DFT results

Compound, System, Method, Remark, Minimum Mo–N bond length [Å], Largest bonded Mo–N distance [Å], Interatomic distance between bonded Mo and O atoms [Å], Adsorbate–substrate bond distance d(Mo–O) [Å], Height above the topmost non-hydrogen atom of the adsorbate-free surface [Å]
OH-terminated α-cristobalite SiO2(101) bearing 4.9 single Si–OH groups per square nanometer, "Mo atom (in C10H26MoN3O; bonded to 3 N and O, and to O of the surface) of the adsorbed product of the step O-Mo(NtBu)2(NMe2)* + H2O → O-Mo(NtBu)(NHtBu)(NMe2)(OH)* (earlier: Mo(NtBu)2(NMe2)2 binds at O-H and loses NMe2 as HNMe2), θ = 0.61 nm⁻²", r2SCAN+rVV10, the product may have lower forms, 1.73, 1.93, 2.13, 1.96, 1.6